Computed values

compound & space group & theory & width of the hyperbolic energy window [eV] & metric chroma (C*) & lightness L* & a* (CIE 1976 L*a*b*) & b* (yellowness/blueness) & smallest eigenvalue of the plasma frequency tensor [eV] \\
\hline
FeCo7 & Im-3m & r²SCAN & 0.00 & 7 & 75 & -1 & -7 & 8.07 \\
Sc$_{2}$Sn$_{5}$ & #59 & r²SCAN & 0.00 & 3 & 83 & 3 & 2 & 2.74 \\
Zr$_{3}$O & #182 & r²SCAN & 0.00 & 3 & 77.9 & -3 & 0.0 & 1.86 \\
ScHfPt$_{6}$ & #194 & r²SCAN & 0.00 & 1 & 78.9 & 0.00 & -1 & 3.55 \\
ullmannite-type NiSbSe & - & r²SCAN & 0.00 & 6 & 75 & 2 & -6 & 2.93 \\
Y10Sn3Te3 & P-62m & r²SCAN+rVV10 & 0.00 & 2 & 72 & 1 & 2 & 1.93 \\
NbTeSe & #156 & r²SCAN & 0.00 & 4 & 67 & -1 & -4 & 0.39 \\
Ca$_{3}$Ni$_{2}$Sn$_{7}$ & #65 & r²SCAN & 0.00 & 7 & 76.3 & 4 & -5 & 2.88 \\
MgTi$_{4}$N$_{5}$ & #12 & r²SCAN & 0.00 & 23 & 55 & 22 & 6 & 4.29 \\
LiZn$_{3}$Ga & #63 & r²SCAN & 0.00 & 3 & 85.5 & -1 & -3 & 5.47 \\
D03 Fe3Ga & Fm-3m & r²SCAN & 0.00 & 6 & 80 & -1 & 6 & 6.48 \\
Zr$_{9}$Re$_{4}$P & #194 & r²SCAN & 0.00 & 1 & 79 & 0.00 & 0.0 & 1.68 \\